First-principles data

harmonic transition-state theory on RPBE//rev-vdW-DF2 predicts that HfH(NH)* → HfH* + NH* on Hf/N-terminated HfN(100) has a log10 of the forward rate constant in s⁻¹ (200 °C) of -12.9, a log10 of the forward rate constant in s⁻¹ (300 °C) of -8.5, a log10 of the forward rate constant in s⁻¹ (400 °C) of -5.3 and a log10 of the backward rate constant in s⁻¹ (300 °C, per site at unit coverages) of 9.0.
harmonic transition-state theory on RPBE//rev-vdW-DF2 gives the reaction AlH3(N(CH3)3)* → AlH3* + N(CH3)3* on Al-terminated θ-CuAl2(001) precovered with 6.2 I per nm² (lateral cell area: 1.46 nm²) (remark: the layer rearranges into a higher form than its reference, and a lower one may exist; the surface itself rearranges; no saddle, and the path may rise further; may be too fast, as any rise to the separated fragments isn't counted; the reactant is unbound in this method, so this means little) a log10 of the forward rate constant in s⁻¹ (200 °C) of 9.7, a log10 of the forward rate constant in s⁻¹ (300 °C) of 10.4 and a log10 of the forward rate constant in s⁻¹ (400 °C) of 11.0.
harmonic transition-state theory on r2SCAN+rVV10//rev-vdW-DF2 predicts that the reaction Ir(cod)(Cp)* + O* → Ir(cod)* + cyclo[CH(O)CHCHCHCH]* on Ir(100) (cod: 1,5-cyclooctadiene) (remark: the same calculation in rev-vdW-DF2 missed its lab check on barriers; the path may rise further; the barrier may be too low, as DFT didn't follow the whole path; only an estimate, as no saddle converged) has a log10 of the forward rate constant in s⁻¹ (200 °C, per site at unit coverages) of 11.0, a log10 of the forward rate constant in s⁻¹ (300 °C, per site at unit coverages) of 11.2, a log10 of the forward rate constant in s⁻¹ (400 °C, per site at unit coverages) of 11.3 and a log10 of the backward rate constant in s⁻¹ (300 °C, per site at unit coverages) of -17.2.
harmonic transition-state theory on rev-vdW-DF2 predicts that SiFI3* → SiFI2* + I* on Co/Si-terminated CoSi2(110) (remark: this method missed its lab check on barriers) has a log10 of the forward rate constant in s⁻¹ (200 °C) of 11.9, a log10 of the forward rate constant in s⁻¹ (300 °C) of 12.1, a log10 of the forward rate constant in s⁻¹ (400 °C) of 12.3, a log10 of the backward rate constant in s⁻¹ (300 °C, per site at unit coverages) of -1.4 and a log10 of the reaction probability per collision from the gas (300 °C) of 0.0.